First-principles data

isolated neutral Ba–La diatomic system, lowest electronic state found, relative to the separate atoms
functional: scalar-relativistic MP2
remark: not checked against measurements
interatomic potential at 1.5 Å: 64.64 eV
interatomic potential at 1.6 Å: 45.31 eV
interatomic potential at 1.8 Å: 22.04 eV
interatomic potential at 2 Å: 10.25 eV
interatomic potential at 2.2 Å: 4.476 eV
interatomic potential at 2.4 Å: 1.603 eV

isolated neutral Ar–Te diatomic system, lowest electronic state found, relative to the separate atoms
functional: scalar-relativistic r2SCAN
remark: not checked against measurements
interatomic potential at 0.6 Å: 989.3 eV
interatomic potential at 0.7 Å: 591.6 eV
interatomic potential at 0.8 Å: 373.5 eV
interatomic potential at 0.9 Å: 248.5 eV
interatomic potential at 1 Å: 169.4 eV
interatomic potential at 1.1 Å: 116.9 eV

isolated As⁰–As⁰ atom pair, lowest electronic state found, relative to the separate atoms
functional: scalar-relativistic ωB97M-V
remark: not checked against measurements
interatomic potential at 1.2 Å: 46.32 eV
interatomic potential at 1.3 Å: 28.51 eV
interatomic potential at 1.4 Å: 16.58 eV
interatomic potential at 1.5 Å: 8.614 eV
interatomic potential at 1.6 Å: 3.377 eV
interatomic potential at 1.8 Å: -1.967 eV

an isolated pair of neutral Mn and Sb atoms, lowest electronic state found, relative to the separate atoms
functional: scalar-relativistic LDA
remark: not checked against measurements
interatomic potential at 2.2 Å: -2.166 eV
interatomic potential at 2.4 Å: -2.379 eV